Formula  Symmetry  experiment  Method  Bulk modulus [GPa]
LiSrBi  P4/nmm, No. 129  -  PET-OMAD-S (machine-learned potential)  31
YScCu$_{2}$O$_{4}$  P$\bar{3}$m1, No. 164  -  PBEsol  136
Gd$_{2}$Pd$_{4}$Si$_{3}$Ge  Amm2, No. 38  -  SevenNet-0 (machine-learned potential)  122
ordered CuI$_{0.25}$Cl$_{0.75}$  P$\bar{4}$3m, No. 215  -  SevenNet-0 (machine-learned potential)  54
wurtzite HgTe  P6$_{3}$mc, No. 186  HgTe (zincblende, F-43m): bulk modulus 47.5 GPa (low-temperature limit)  r2SCAN  39
Hf$_{2}$MoO$_{6}$  C2/m, No. 12  -  PBEsol  239
Ba$_{2}$Ag$_{4}$SnGe$_{3}$  Amm2, No. 38  -  r2SCAN  61
zircon-type ScAsO$_{4}$  I4$_{1}$/amd, No. 141  -  PET-MAD-S 1.6 (machine-learned potential)  154
B$_{5}$PAs$_{3}$Sb  R3m, No. 160  -  PET-OMat-S (machine-learned potential)  124
BaVNiAs$_{2}$  I$\bar{4}$m2, No. 119  -  PBEsol  73
ordered Ba$_{0.5}$Ca$_{1.5}$Ge  Pmc2$_{1}$, No. 26  -  PBEsol  34
Y3In3Se5S  Cm  -  PBEsol  40
ordered Cs$_{0.5}$Li$_{0.5}$Br  Immm, No. 71  -  PBEsol  16
TiRu$_{4}$Si$_{2}$Ge  Pmmm, No. 47  -  MACE-MPA-0 (machine-learned potential)  274
Cd2STe  I-42d  -  PET-OMat-S+D3(BJ) (machine-learned potential)  47
WO3  P4/nmm  WO3 (P21/c): bulk modulus 27 GPa  PET-OMAD-S (machine-learned potential)  173